GaGeAs [Pmn21] | r²SCAN+rVV10 | total magnetic moment per atom: 0.00 μB per atom
half-Heusler LiGaSn | r²SCAN+rVV10 | total magnetic moment per atom: 0.00 μB per atom